r²SCAN ΔSCF on r²SCAN+rVV10 geometries run on SiO2(101) (α-cristobalite, single SiOH: 4.9 nm⁻²), C atom (in C12H31MoN4; bonded to N and 3 C; C-N 1.44 Å, C-C 1.54 Å) of the adsorbed product of the step O-H* + Mo(NtBu)2(NMe2)2 → O-Mo(NtBu)(NHtBu)(NMe2)2*, coverage 0.61 × 10¹⁴ cm⁻² (remark: not checked against measurements; the product may have lower forms) finished: core-level C 1s binding-energy shift (relative to C bonded to N and 3 C in gaseous Mo(NtBu)2(NMe2)2) = 1.02 eV, initial-state part of the C 1s shift (relative to C bonded to N and 3 C in gaseous Mo(NtBu)2(NMe2)2) = 1.53 eV, final-state (screening) part of the C 1s shift (relative to C bonded to N and 3 C in gaseous Mo(NtBu)2(NMe2)2) = -0.51 eV